{"formula": "ScPt5P", "sg": "P4/mmm", "case": "neutral Pt vacancy (12-fold site), 28-atom cell", "xc": "GGA-PBEsol", "density of states within about 0.4 eV of the Fermi level [states/eV per atom]": 0.246}
{"formula": "CaGa₂O₆Sn", "sg": "No. 148", "xc": "r²SCAN", "static dielectric constant": 10.2}